First-principles data

Q: What does HSE give for CaFe2O4-type BaLa2O4?
A: The calculated band gap is 4.55 eV.

Task: estimate the B3LYP result for cubic BaZrO3 (Pm-3m).
Answer: net moment 0.00 μB/atom

Task: estimate the HSE result for Cu2ZnSiSeS3 (No. 8) (remark: with a line 94% as strong at 506 cm⁻¹).
Answer: frequency of the strongest infrared line in HSE06 481 cm⁻¹

Q: What does HSE give for Mn2InCr3Se8 (No. 166)?
A: The largest atomic moment is 4.39 μB, the magnetisation is 0.70 T and the lead of parallel spins over the best other order is 5 meV per magnetic atom.

Q: What does r²SCAN give for SrCuO2 (Cmcm)?
A: The density is 5.34 g/cm³, the energy above competing phases is -10 meV/atom and the cohesive energy is 4.78 eV/atom.
When SrCuO2 (Cmcm) is measured, the density is 5.32 g/cm³ (single crystal, X-ray density).

Task: estimate the r²SCAN result for Ba4InBi4 (No. 218).
Answer: bulk modulus 28 GPa

Task: estimate the r2SCANh result for KInO2 (No. 166).
Answer: electronic permittivity 3.46, lowest optical vibration at Γ 117 cm⁻¹ and highest vibration at Γ, with the longitudinal shift 536 cm⁻¹

Q: What does r2SCANh give for Ba4Ti11O26 (No. 1)?
A: The net moment is 0.00 μB/atom.

Q: What does r²SCAN give for La5Pb3Se (P63/mcm)?
A: The largest atomic moment is 0.19 μB, the magnetisation is 0.04 T, the size of the spin polarisation at Fermi level is 80 % and the lead of parallel spins over the best other order is 13 meV per magnetic atom.

Q: What does strained cells' stresses (r2SCAN+rVV10) give for La3AlTe6 (Cmc21)?
A: The longitudinal modulus, as AMSET was given it is 64 GPa.

Q: What does r2SCANh give for Mn5PdS8 (C2/m)?
A: The energy of formation is -0.86 eV/atom.

Task: estimate the linear response in r2SCAN result for Ta6Mo5Pt (No. 71).
Answer: electron-phonon coupling λ 0.25